First-principles data

[transition-state theory with Eckart tunneling on PBE0-D3(BJ)//ωB97X-D3(BJ)] protolytic elimination of HF from SiF3OCH3 + CH3OH to form SiF2(OCH3)2 in the gas phase (remark: the same calculation in ωB97M-V missed its lab check on rates): log10 k_HPL at 100 °C (k in cm³/molecule/s) = -25.8, log10 k_HPL at 200 °C (k in cm³/molecule/s) = -23.5, log10 k_HPL at 300 °C (k in cm³/molecule/s) = -22.0, log10 k_HPL at 400 °C (k in cm³/molecule/s) = -20.9
[HSE06 ΔSCF] SiO2 on relaxed Si0.25Ge0.75(001), O atom (bonded to 2 Si at 1.62 to 1.67 Å with an angle of 119°; 3.1 Å from the defect's centre; 0.4 Å into the amorphous SiO2 from the interface) at a Ge dangling bond (backed by two Si and one Ge) (charge 0; spin moment 1 μB; 1.4 Å into the Si0.25Ge0.75 from the interface) in a stack (remark: atoms' shifts narrowly missed their lab check; one small model of the interface; the alloy is an ordered stand-in; the mean of any spin-split line): O 1s binding energy shift with respect to the same atom without the defect = -0.04 eV
[r2SCAN] F-doped amorphous Ga-Zn-O (one F_O, Ga:Zn = 5:1), O site originally coordinated by two Ga at 1.81 and 1.92 Å and one Zn at 2.02 Å (remark: a learned potential made the glass; not checked against measurements; one site in one model): Fermi level, counted upwards from the conduction band minimum, at which the ion takes two electrons and parts into a neutral O vacancy and a distant ion (charge +1) = 0.36 eV
[HSE06 at r²SCAN's lattice] HfZrO4 in Pc, interstitial H next to interstitial H, polar orthorhombic phase, Hf and Zr in alternate (001) planes, charge -2, C1 symmetry: smallest bond length r(H–Zr) at the defect centre (96-site cell, one-point Brillouin-zone sampling) = 1.906 Å, length of the H-Zr bond (the defect's 2nd shortest) calculated with one k-point in a cell of 96 lattice sites = 1.940 Å
[r²SCAN ΔSCF on HSE06 geometries] Al0.25Ga0.75N grown pseudomorphically on GaN(0001), N atom (bonded to 3 Ga at 1.91 to 1.97 Å and 1 Al at 1.93 Å; 2.3 Å from the defect's centre; 1.6 Å into the Al0.25Ga0.75N from the interface at the N face (000-1) of GaN) at interstitial H (charge -1; 0.3 Å into the Al0.25Ga0.75N from the interface at the N face (000-1) of GaN) in a stack (remark: atoms' shifts narrowly missed their lab check; one small model of the interface; the alloy is an ordered stand-in): N 1s binding energy shift with respect to the same atom without the defect = -0.77 eV
[HISS + transition-state theory with a kT/h prefactor] oxygen vacancy (V_O) close to the interface between amorphous HfO2 and amorphous SiO2 (model 2), 5.3 Å into the amorphous SiO2 from interface 1, total charge 0, reaction: Si-Si + H2 → Si-H + H-Si (remark: one path at one site in one model; not checked against measurements): log10(k_forward [s⁻¹]), ZPE included, at 125 °C = -12.6, log10(k_forward [s⁻¹]), ZPE included, at 400 °C = -1.9, log10(k_rev/s⁻¹) with zero-point energy correction at 125 °C = -27.0, log10(k_rev/s⁻¹) with zero-point energy correction at 400 °C = -10.4
[DD-PBE0 on HSE06 geometries] β-Ga2O3 in C2/m, Ca on Ga's site next to a vacancy of O, charge +2, spin 1/2, on the Ga site with 4 O at a mean 1.84 Å and the O site with 3 Ga at a mean 1.91 Å, about C1 symmetry, nucleus: Ga with 4 O at 1.83 to 1.86 Å, 3.36 Å from the atom with the most spin (remark: the isotropic part lacks core polarization): gallium-69 contact hyperfine constant = -13.6 MHz, ⁶⁹Ga anisotropic hyperfine parameter b (A∥ = a + 2b) = 0.50 MHz
[G0W0@ωB97X-D3(BJ)//ωB97X-D3(BJ)] gaseous MoO(acac), name: (acetylacetonato)oxomolybdenum (remark: not checked against measurements; a ground state's spin is unsure): vertical ionization energy from occupied level 1 (counted from the HOMO, degenerate levels as one) = 6.3 eV, vertical ionization energy from occupied level 2 (counted from the HOMO, degenerate levels as one) = 6.7 eV, vertical ionization energy from occupied level 3 (counted from the HOMO, degenerate levels as one) = 7.4 eV, vertical ionization energy from occupied level 4 (counted from the HOMO, degenerate levels as one) = 9.4 eV, vertical ionization energy from occupied level 5 (counted from the HOMO, degenerate levels as one) = 10.7 eV, vertical ionization energy from occupied level 6 (counted from the HOMO, degenerate levels as one) = 11.0 eV